AM05 predicts that SbAlP2 (P-4m2) (at 2 GPa) has a near-Fermi-level density of states (DOS, window half-width ≈ 0.2 eV) of 0.385 states/eV per atom and a Fermi-surface average of vF of 5.299 10⁵ m/s.